Task: estimate the r2SCAN result for an As dangling-bond site (back-bonded to one As, one Ga and one In) with the As replaced by Se, near the Al2O3/As-terminated In0.5Ga0.5As(001) interface (site in In0.5Ga0.5As, distance to interface 2 = 1.3 Å, lower (001) face with As termination, next to Al2O3) (remark: one site in one model; not checked against measurements).
Answer: passivation reaction energy (negative if exothermic) exchanging atoms with trigonal Se and grey As (Fermi level at mid-gap of In0.5Ga0.5As) -0.78 eV